Calculated properties

When La on Zr's site next to N on O's site in monoclinic ZrO2 [P21/c] (charge +1, spin 1/2, on the O site with 3 Zr at a mean 2.09 Å, about C1 symmetry, nucleus: Zr with 7 O at 2.04 to 2.31 Å, 3.15 Å from the atom with the most spin) is calculated with PBEsol on HSE06 geometries (remark: the isotropic part is numerically unsure by about 3 MHz; the isotropic part lacks core polarization), the isotropic ⁹¹Zr hyperfine coupling a is -17.4 MHz. We ran B3LYP-D4/C-PCM on the first transition state in the aqueous cleavage of the Si-C bond of SiF3-C6H5 (a cluster model of a low-k film, as made or after a plasma) by water (3 further explicit waters, in pure water, associative path; at this point: Si-O forms) and found that its Si-C distance (bond to the leaving group) is 1.840 Å, its magnitude of the imaginary frequency is 138 cm-1, its Si-O distance (forming bond) is 2.232 Å and its angle between the forming bond and the bond to the leaving group is 84 degrees. When a Zn atom (bonded to 4 O; 3.91 Å from the defect) at an O vacancy (charge 0; the missing O was bonded to 4 Zn; nearest metals Zn at 1.4 Å, Zn at 1.6 Å, Zn at 1.7 Å, Zn at 2.3 Å and Zn at 3.1 Å) in amorphous In-Zn-O with In:Zn = 1:2 is calculated with LAK on r2SCAN geometries (remark: such values missed their lab check; a learned potential made the glass), the quadrupole coupling C_Q of ⁶⁷Zn is 17.0 MHz. When a Ga atom (bonded to 4 O; 3.20 Å from the defect) at interstitial H (charge +1; as a hydroxyl; nearest metals Ga at 2.4 Å, Zn at 2.6 Å, Zn at 2.9 Å, Ga at 3.2 Å and Zn at 3.2 Å) in amorphous Ga-Zn-O with Ga:Zn = 1:1 is calculated with LAK on r2SCAN geometries (remark: such values missed their lab check; a learned potential made the glass; includes a lasting rearrangement of the glass), the quadrupole coupling C_Q of ⁷¹Ga is 17.3 MHz. When initially bare α-Al2O3(0001), after replacing 10.2 O per nm² by S (1.37 nm² cell) is calculated with HSE06//r2SCAN+rVV10 (remark: a rebuilt layer, which a real surface needn't reach), the shift of the vacuum level from the unmodified surface (against the potential deep in the slab) is 2.31 eV. When the reaction O-H* + GaMe2(OiPr) → O-GaMe(OiPr)* + CH4 (first ligand exchange) on hydroxylated β-Ga2O3 substrate, (010) face, OH site density 5.8 nm^-2 (terminal) and 5.8 nm^-2 (bridging) (1.37 nm² simulation cell) is calculated with r2SCAN+rVV10, the zero-point correction to the adsorption energy before reaction is 0.07 eV. We ran r2SCAN+rVV10 on B2H6 on Ge(100)-(2×1) bearing an OH–H pair on every dimer in the same-side (non-alternating) arrangement along the row (adsorbed as the whole molecule, 0.78 per square nanometre) and found that its net Bader charge on the adsorbate is 0.00 e and its vacuum level shift on adsorption is 0.01 eV. When a Bi-for-Be substitution (BiBe) in wurtzite beryllia [P6_3mc, #186] is calculated with r²SCAN, the unpaired electrons (charge +3) is 0.0, the unpaired electrons (charge +2) is 1, the unpaired electrons (charge +1) is 0.0, the unpaired electrons (charge 0) is 1, the unpaired electrons (charge -1) is 0.0 and the unpaired electrons (charge -2) is 1.